First-principles data

1. InGaAs2 (Cmmm): PET-OMAD-S (machine-learned potential) frequency of the highest optical mode at Γ in the computed cell 255.0 cm^-1, enthalpy of mixing ΔH_mix from the P42/mnm end members InAs and GaAs 10.01 meV/atom
2. NaCsTe (P-6m2, No. 187): DFT (r2SCAN) volume 43.3 Å³/atom
3. Ga2In2STe2Se (Pm, No. 6): PET-MAD-S 1.6+D3(BJ) (machine-learned potential) G_VRH 14.72 GPa, aggregate Young's modulus Y (VRH) 37.34 GPa, frequency of the highest optical mode at Γ in the computed cell 282.8 cm^-1, enthalpy of mixing ΔH_mix from the Pm end members In2Ga2SSe3 and In2Ga2STe3 -4.128 meV/atom, Hill-averaged Poisson ratio 0.268
4. alpha-V2O5, +0.75% [010]/[100] shear strain: DFT (PBEsol) frequency of the lowest Γ-point optical mode (negative values denote imaginary frequencies) 63.09 cm^-1, average ε_∞ 5.457, zero-frequency electronic refractive index (directional average) 2.336; vs experiment: unstrained V2O5 (Pmmn): electronic permittivity 4, refractive index 2.42
5. hcp Ru, uniaxial strain ∥ [11-20]: +1.5%: hybrid DFT (HSE06) (remark: without LO-TO splitting) highest phonon wavenumber at q = 0 (without LO–TO splitting) 260 cm^-1
6. LiTaO2 (P63/mmc): AK13 average ε_∞ 7.327, zero-frequency electronic refractive index (directional average) 2.707
7. AuIn2 (Fm-3m): BEEF-vdW mean density of states in a window of roughly ±0.2 eV centred on E_F 0.370 states/eV per atom, avg. Fermi velocity v_F 11.35 10⁵ m/s, ħω_p (directional average) 6.888 eV, mean ρ_0 × λ over crystal directions 12.04 10⁻¹⁶ Ω m²
8. V2Ni (Fmmm), +2% biaxial strain in the (010) plane: hybrid DFT (HSE06) frequency of the lowest Γ-point optical mode (negative values denote imaginary frequencies) 122.1 cm^-1
9. Au2AsPSe8 (P1): vdW-DF-cx volume 28.5 Å³/atom
10. WSeTe (Pm, No. 6): rVV10 E_f -0.20 eV atom⁻¹
11. InHfSeS (R3m, No. 160): BEEF-vdW E_f -1.07 eV atom⁻¹
12. AlMn (P4/mmm, No. 123), 15 GPa: hybrid DFT (HSE06) (remark: doubtful: the cells may differ in a second way, such as a distortion that only some of them made, so their differences needn't come from the stated change; without LO-TO splitting) highest phonon wavenumber at q = 0 (without LO–TO splitting) 348 cm^-1
13. MgZn5CdSe7 (Cm): MACE-MPA-0 (machine-learned potential) bulk modulus B_0 52 GPa
14. NiZn2Ba (R3m, No. 160): OFR2 volume 21.8 Å³/atom
15. CuAgHf2 (P4mm, No. 99): PET-MAD-S 1.6 (machine-learned potential) (remark: without LO-TO splitting) highest phonon wavenumber at q = 0 (without LO–TO splitting) 166 cm^-1
16. Pt3Y2Ca (P4/mmm, No. 123): DFT (r2SCAN) ρ 10.50 g cm⁻³, mean NN distance 2.972 Å, unit-cell parameter a 3.477 Å, cell length c 10.51 Å, mean distance d_avg of the 8 nearest atoms from the Y site 2.975 Å
17. GeNb3C3Sn (Pmm2, No. 25), (001)-plane biaxial strain: +0.5%: rVV10 calculated band gap 0.00 eV
18. AlNaRbCsH6 (F-43m, No. 216), (001)-plane biaxial strain: +0.5%: DFT (r2SCAN) frequency of the lowest Γ-point optical mode (negative values denote imaginary frequencies) 84.93 cm^-1, average ε_∞ 3.277, zero-frequency electronic refractive index (directional average) 1.810, birefringence Δn (n_e − n_o) -0.003
19. Ti2VMo9 (Immm): PET-MAD-S 1.6 (machine-learned potential) volume 15.5 Å³/atom
20. uzonite (As4S5), 2 GPa: r2SCAN+D3(BJ) (remark: without LO-TO splitting) highest phonon wavenumber at q = 0 (without LO–TO splitting) 388 cm^-1
21. In2HgSeTe3 (P1, No. 1): optPBE-vdW volume 35.7 Å³/atom
22. SnLi2I6 (R-3, No. 148): PET-OMAD-S+D3(BJ) (machine-learned potential) frequency of the lowest Γ-point optical mode (negative values denote imaginary frequencies) 55.85 cm^-1
23. ordered Mo0.25W0.75O2 (Pm-3m, No. 221): DFT (r2SCAN) frequency of the highest optical mode at Γ in the computed cell 703.7 cm^-1, highest spin moment of any atom 1.529 Bohr magnetons
24. Pb4SnTe5 (R-3m), -2% biaxial strain in the (0001) plane: GFN1-xTB (tight binding) E_strain 5.142 meV/atom, mean in-plane stress σ_∥ (positive = tensile) -1.363 GPa